First-principles data

| Formula | Symmetry | System | Theory | Remark | Surface energy σ [J/m²] |
|---|---|---|---|---|---|
| PbHg7Zn8S16 | P1 | (13-4) surface | r2SCAN | - | 0.27 |
| Co3 Fe1 Tb2 | R-3m | (11-23) surface | r2SCAN | - | 1.58 |
| Ca4 Hf4 O11 | Pm | (101) surface | r2SCAN | may be polar | 1.36 |
| N3 P1 Si1 | Cc | (110) surface | r2SCAN | may be polar | 1.85 |